DFT results

compound & system & functional & remark & initial-state Zn 1s binding-energy shift (relative to its element's mean in the defect-free film) [eV] & initial-state Zn 1s binding-energy shift (relative to the same atom without the defect) [eV] \\
\hline
amorphous InGaZnO$_4$ & Zn atom (bonded to 4 O; 3.19 Å from the defect) at an O vacancy (charge +2; the missing O was bonded to 1 In, 1 Ga and 1 Zn; nearest metals Zn at 2.3 Å, In at 2.6 Å, Ga at 2.7 Å, Zn at 3.2 Å and In at 3.4 Å) & DFT (r2SCAN) & not checked against measurements; a learned potential made the glass; without the cell's charged background, about 0.2 eV higher per unit of positive charge; with the core hole its sign may differ & -0.01 & 0.03 \\
amorphous mixed oxide of indium, gallium and zinc in the atomic proportions 1:1:2 & Zn atom (bonded to 4 O; 3.79 Å from the defect) at an O vacancy holding one H (charge +1; as H on metal; the missing O was bonded to 1 In, 1 Ga and 2 Zn; nearest metals Zn at 1.9 Å, Ga at 1.9 Å, In at 2.2 Å, Zn at 2.4 Å and In at 3.4 Å) & DFT (r2SCAN) & not checked against measurements; a learned potential made the glass; without the cell's charged background, about 0.2 eV higher per unit of positive charge; with the core hole its sign may differ & 0.29 & 0.06 \\